Calculated properties

According to r²SCAN+rVV10, Si(nPr)Cl3 adsorbed on hydroxylated α-Al2O3(0001), with 15.3 bridging OH per nm² (coverage 0.73 per nm², intact) has an E_def,surf of 0.03 eV, a distortion energy of the adsorbate, E_dist,ads of 0.02 eV, an adsorbate-slab interaction energy, excluding deformation energies of -0.74 eV and a non-local dispersion part of the adsorption energy of -0.42 eV.
At the rev-vdW-DF2//r²SCAN+rVV10 level, the etch step (*O)3Si(CH3) + HF(g) → (*O)3SiF + CH4(g) (HF replacing CH3) on amorphous SiO2 with 4.1 Si-CH3 per nm² (1.45 nm² cell, Si site starting with 1.62, 1.64 and 1.67 Å bonds to O and one 1.85 Å bond to C) (remark: r2SCAN+rVV10 missed its lab check on barriers; may include the release of crowding strain; one patch of a glass that a learned potential made; one site of one small amorphous model) shows an intrinsic activation energy (relative to the adsorbed reactant) of 1.77 eV, an E_TS relative to the separated reactants of 1.37 eV and a reverse activation barrier relative to the adsorbed products of 3.15 eV.
At the transition-state theory on optB88-vdW//r²SCAN+rVV10 level, the reaction MoCl5 → MoCl4* + Cl* at a full inhibitor layer of (dimethylamino)trimethylsilane (bound by SiMe3(NMe2) → SiC5H14N* + ½ H2; 2.0 per nm²) on bare cobalt(0001) (1.47 nm² surface unit cell, gas-phase pressure of 10 Pa) (remark: not checked against measurements; an unconfirmed saddle; the inhibitors move aside, over an unknown barrier; with estimated vibrations) shows an Arrhenius activation energy referenced to the adsorbed state at 400 °C of 0.31 eV, a log10 of the first-order rate constant for reaction of the adsorbed species, in s⁻¹, at 400 °C of 10.9, a log10 of the backward rate constant (s⁻¹) at 400 °C of 12.6 and a log10(r_fwd / s⁻¹) per site at 400 °C, reverse reaction neglected of 4.1.
At the HSE06 on r²SCAN geometries level, an In atom (with a share of the trapped electrons; neighbours O at 2.11, 2.12, 2.15 and 2.42 Å; nearest metal Zn at 2.73 Å; 1.71 Å from the defect) at an O vacancy (charge 0; the missing O was bonded to 2 In and 2 Zn; nearest metals In at 1.7 Å, Zn at 1.9 Å, In at 2.1 Å, Zn at 2.1 Å and Ga at 3.4 Å) in a-InGaZnO4 at a low density of 5.24 g/cm³ (remark: such values missed their lab check, which had only other elements; a learned potential made the glass) shows a ¹¹⁵In NMR quadrupolar coupling parameter C_Q of -293 MHz and an EFG asymmetry parameter η of 0.49.
According to r2SCAN meta-GGA, P replacing Al at the Σ9 (221) symmetric tilt boundary about [1-10] in CsCl-type RuAl (segregation site: most compressed Al, boundary area per solute atom = 0.80 nm²) (remark: not checked against measurements) has a solute binding energy relative to a substitutional site in bulk RuAl, negative if bound of -0.63 eV.
At the r²SCAN+rVV10 level, the reaction Ru(chd)(CO)3 → C9H7O3Ru* + H* (by C-H scission; Ru(chd)(CO)3 = tricarbonyl(1,3-cyclohexadiene)ruthenium) at a full inhibitor layer of butylphosphonic acid (bound by BuPO3H2 → PC4H10O3* + ½ H2; 5.7 per nm²), less one molecule per cell, on bare Ru(0001) (1.57 nm² cell) (remark: the reference layer relaxed to a lower form) shows a transition-state Bader charge of the reacting C atom of -0.10 e and a transition-state Bader charge of the reacting H atom of -0.10 e.
At the r²SCAN with semicore states level, an In atom (bonded to 6 O at 2.09 to 2.37 Å) in amorphous indium gallium zinc oxide with an atomic ratio of In:Ga:Zn = 5:1:3 (pristine, quenched model 4) (remark: such values missed their lab check, which had only other elements; a learned potential made the glass) shows a ¹¹⁵In NMR quadrupolar coupling parameter C_Q of 239 MHz.
According to optB88-vdW//r²SCAN+rVV10, the reaction [C5H7O2]* + MoCl5 → Cl* + [C5H7O2]MoCl4* at a full inhibitor layer of acetylacetone (enol) (bound by Hacac → C5H7O2* + ½ H2; 3.3 per nm²) on bare molybdenum(110) (A = 1.54 nm² per cell) (remark: not checked against measurements; from a constrained structure, not a true saddle) has an apparent activation energy relative to the separated reactants of -0.48 eV.